Q: What does r2SCAN meta-GGA give for Rb2Pu2O7 (Imma)?
A: The net moment is 0.3 μB/atom.

Q: What does r2SCAN meta-GGA give for Nb3Cl7 (Cmce)?
A: The electron mass (along c) is 14 m_e, the electron mass (along b) is 14 m_e and the electron mass (along a) is 36 m_e.

Task: estimate the r2SCAN meta-GGA result for SrSc2Pd3 (P4/mmm).
Answer: states at the Fermi level 0.60 per eV per atom

Task: estimate the r2SCAN+U result for LiCe2TiO6 (P21/c).
Answer: quadrupole coupling size (Ti) 9.46 MHz and highest NQR line (Ti) 1.83 MHz

Task: estimate the r2SCAN meta-GGA result for Y2MnIr4Ge3 (P-4m2).
Answer: nearest neighbours (Ir–Ge) 2.42 Å, nearest neighbours (Mn–Ir) 2.49 Å and nearest neighbours (Y–Ge) 3.15 Å

Q: What does r2SCAN+rVV10 give for HfMo2O8 (P-31c)?
A: The bulk over shear modulus is 1.82, the longitudinal sound speed is 3.51 km/s, the transverse sound speed is 1.98 km/s, the mean sound speed is 2.20 km/s, the Debye temperature is 265 K and the minimum lattice thermal conductivity is 0.68 W/(m K).

Q: What does r2SCAN+rVV10 give for the 119Sn Mössbauer spectrum of Tl2HfSnS5 (Cmc21)?
A: The isomer shift against CaSnO3 or SnO2 (Sn) is 1.40 mm/s, the quadrupole splitting (Sn) is 1.27 mm/s, the field gradient Vzz (Sn) is -15.3 ×10²¹ V/m² and the field gradient's asymmetry (Sn) is 0.12.

Q: What does r2SCAN meta-GGA give for Y5MgGa4 (P4/mmm)?
A: The resistivity times mean free path along worst axis is 40.2 ×10⁻¹⁶ Ω m².

Q: What does r2SCAN meta-GGA give for Y2AgSn3 (Fmmm)?
A: The electrons per atom (filled shells, Y 4d) is 2.2, the band centre from the Fermi level (filled shells, Y 4d) is -2.35 eV, the electrons per atom (filled shells, Ag 4d) is 9.8, the band centre from the Fermi level (filled shells, Ag 4d) is -5.46 eV, the electrons per atom (filled shells, Sn 5s) is 1.4 and the band centre from the Fermi level (filled shells, Sn 5s) is -7.89 eV.

Q: What does r2SCAN meta-GGA give for Pt7InP2 (I4/mmm)?
A: The field gradient Vzz (In) is 2.43 ×10²¹ V/m², the field gradient's asymmetry (In) is 0.00, the quadrupole coupling size (In) is 45.4 MHz, the highest NQR line (In) is 7.57 MHz, the field gradient Vzz (P) is 0.37 ×10²¹ V/m² and the field gradient's asymmetry (P) is 0.00.

Q: What does r2SCAN+rVV10 shifted to the HSE06 gap give for KCu2TcCl8 (P-1)?
A: The computed onset above band gap is 0.02 eV, the onset of direct absorption at 10 per μm is 1.04 eV, the direct absorption at 589 nm is 3.0 per μm and the efficiency of an ideal solar cell 0.5 μm thick by direct absorption is 28.2 %.

Task: estimate the r2SCAN+rVV10 result for RbGaAs (C2/m).
Answer: electron mass (along b) 0.14 m_e, electron mass (at 3° from [10−1]) 0.27 m_e and electron mass (at 15° from [101]) 0.43 m_e

Q: What does r2SCAN meta-GGA give for ZrTi2Mn9 (C2/m)?
A: The quadrupole coupling size (Ti) is 7.36 MHz and the highest NQR line (Ti) is 1.56 MHz.

Task: estimate the r2SCAN shifted to the HSE06 gap result for Ba2Ag2NiO2Se2 (I4/mmm).
Answer: refractive index at long wavelengths 2.55, electronic permittivity 6.48, refractive index at 589 nm 2.90, birefringence at long wavelengths 0.298, birefringence at 589 nm 0.932 and onset of direct absorption at 1 per μm 1.54 eV

Q: What does r2SCAN meta-GGA give for SrCu2Sn (R-3m)?
A: The absorption of a small sphere in water (400 to 700 nm) is 27 μm²/μm³ and the absorption of a small sphere in water (700 to 1350 nm) is 4.4 μm²/μm³.

Q: What does r2SCAN meta-GGA give for Ba2Mn3Sb2O2 (I4/mmm)?
A: The electrons per atom (filled shells, Ba 5p) is 5.9, the band centre from the Fermi level (filled shells, Ba 5p) is -13.80 eV, the electrons per atom (filled shells, Mn 3d) is 5.4, the band centre from the Fermi level (filled shells, Mn 3d) is -4.04 eV, the electrons per atom (filled shells, Sb 5s) is 1.7 and the band centre from the Fermi level (filled shells, Sb 5s) is -10.16 eV.

Task: estimate the r2SCAN meta-GGA result for ScMo3B4 (Amm2).
Answer: nearest neighbours (B–B) 1.84 Å, nearest neighbours (Mo–B) 2.32 Å and nearest neighbours (Sc–B) 2.39 Å

Q: What does r2SCAN meta-GGA give for LaMg9Ga3 (C2/m)?
A: The reflectance (450 nm) is 73 %, the reflectance (550 nm) is 76 %, the reflectance (633 nm) is 76 % and the reflectance (650 nm) is 76 %.

Task: estimate the r2SCAN meta-GGA result for Zr2As (Pnma).
Answer: elastic constant (C44) 84.3 GPa, elastic constant (C55) 42.0 GPa and elastic constant (C66) 96.3 GPa

Task: estimate the HSE06 hybrid DFT result for GaTi5Se8 (P1).
Answer: sizes of the largest moments within atomic spheres (Ti) 0.84 μB

Task: estimate the r2SCAN+U shifted to the HSE06 gap result for RbFe(HPO3)2 (P63mc).
Answer: onset of direct absorption at 1 per μm 3.94 eV, computed onset above band gap 0.20 eV, onset of direct absorption at 10 per μm 4.21 eV, direct absorption at 589 nm 0.00 per μm and efficiency of an ideal solar cell 0.5 μm thick by direct absorption 0.1 %

Task: estimate the HSE06 hybrid DFT result for BaB2Se4 (Cc).
Answer: computed least direct gap 3.04 eV and computed band gap with spin-orbit coupling 2.90 eV

Q: What does r2SCAN meta-GGA give for Zr2Pt2GaBi (I-42d)?
A: The hole mass (in the ab plane) is 1.1 m_e and the hole mass (along c) is 1.2 m_e.

Q: What does r2SCAN+rVV10 give for C9H12BrN3O4S (P-1)?
A: The mean Bader basin volume (C) is 9.0 Å³, the mean Bader basin volume (H) is 6.0 Å³, the mean Bader basin volume (O) is 16.4 Å³, the mean Bader basin volume (N) is 12.8 Å³, the mean Bader basin volume (S) is 4.5 Å³ and the mean Bader basin volume (Br) is 32.0 Å³.